Calculated properties

Ca₂ZrPd₉ [P4/mmm, No. 123] / WC / density of states within about 0.4 eV of the Fermi level: 0.654 states/eV per atom
SrAg2Al2 [Cmme] / optB88-vdW / density of states within about 0.4 eV of the Fermi level: 0.498 states/eV per atom
AuCoF6 [P-1] / TASK / net moment: 0.50 μB/atom
MgCdSe2 [P-4m2] / hybrid DFT (HSE06) / hole mass (harmonic mean over directions): 0.418 m_e / energy of mixing from CdSe and MgSe in the F-43m structure: 1.478 meV/atom
TaNi₁₄Ga [P4/mmm, No. 123], Fe_Ni (site 1 of 5), 1 out of 28 / DFT (PBEsol) / density of states within about 0.4 eV of the Fermi level: 1.198 states/eV per atom / spin polarisation near the Fermi level: -34.94 % / net spin moment of the cell: 11.34 μB / largest spin moment on one atom: 2.927 μB
CaMgGe [P4/nmm, No. 129] / DFT (PBEsol) / lowest optical phonon at the zone centre (negative if imaginary): 103.6 cm⁻¹
HfSnO4, (001) film, about 10 Å thick (on the ordered crystal's own axes), with Se for the outermost O / hybrid DFT (HSE06) / computed smallest direct gap: 0.920 eV
TaO₂ [P2₁/c, No. 14], (001) surface, film thickness 5.1 Å / SG4 / ionization energy: 4.61 eV
ScAlGe [C2/m, No. 12], (100) surface, film thickness 8.2 Å / hybrid DFT (HSE06) / work function: 3.19 eV
Rb₃Tl₂AgO₂S [P-4m2, No. 115] / MS0 / mean electron mass: 0.67 m_e
Co3Al2B2 [Cmmm], (100) surface, 5.8 Å film / DFT (r2SCAN) (remark: doubtful: the cells may differ in a second way, such as a distortion that only some of them made, so their differences needn't come from the stated change) / net moment: 0.32 μB/atom
YAl₆ [P4/nbm, No. 125], Sr_Y, 1 out of 4 / WC (remark: doubtful: it includes the strain energy of another functional's geometry) / substitution energy: 0.72 eV
PtAg₃Cu₄ [Pmm2, No. 25], Pd_Cu (site 1 of 4), dopant: Pd, 6.25% / DFT (PBEsol) / density of states within about 0.4 eV of the Fermi level: 0.305 states/eV per atom
LiGaSi₂O₆ clinopyroxene [C2/c, No. 15], (001) surface, film thickness 9.9 Å / DFT (PBEsol) / ionization energy: 6.38 eV
CaAuInGa [Cmc21], (010) surface, 15.8 Å film / DFT (PBEsol) / density of states within about 0.2 eV of the Fermi level: 0.362 states/eV per atom
Rh₅CuAl₄ [P4/mmm, No. 123], Rh_Al⁰ (8-fold site), supercell size: 40 atoms, reference: pure elements / DFT (PBEsol) / defect formation energy: 3.37 eV
SnSSe [R3m, No. 160], Hᵢ⁰, calculated in a cell of 24 atoms / DFT (r2SCAN) / largest shift of a host atom: 0.308 Å
Mn₂Fe₄CoPd₅ [Pmm2, No. 25] / hybrid DFT (HSE06) (remark: not the ground state) / density of states within about 0.4 eV of the Fermi level: 0.346 states/eV per atom / spin polarisation near the Fermi level: -43.78 % / largest spin moment on one atom: 4.283 μB
La₂Ta₄SiGe₃C₂ [I4mm, No. 107] / DFT (PBEsol) / volume: 17.7 Å³/atom
YAu8Al4 [C2/m], neutral C interstitial, 26-atom cell, from the pure elements / DFT (r2SCAN) / defect formation energy: 2.97 eV
NbZn₇Se₈ [P-4m2, No. 115], long dopant–dopant distance / hybrid DFT (HSE06) (remark: doubtful: the moment doesn't fit the electron count, so bands are partly filled on this k-mesh) / computed widest gap near the Fermi level: 1.130 eV / computed gap between filled and empty levels: 0.000 eV / net spin moment of the cell: 2.25 μB / largest spin moment on one atom: 0.829 μB
VCrPd₁₄ [P4/mmm, No. 123] / hybrid DFT (HSE06) / density of states within about 0.4 eV of the Fermi level: 0.653 states/eV per atom / spin polarisation near the Fermi level: 46.48 % / largest spin moment on one atom: 3.541 μB
Fe₅Al₂Si [Fmmm, No. 69], Si_Fe⁰ (14-fold site), supercell size: 32 atoms, reference: pure elements / PET-OMat-S (machine-learned potential) / defect formation energy: 0.79 eV
stannite Cu₂ZnGeS₄, Pt_Ge, 1 out of 4 / DFT (r2SCAN) / substitution energy: 1.79 eV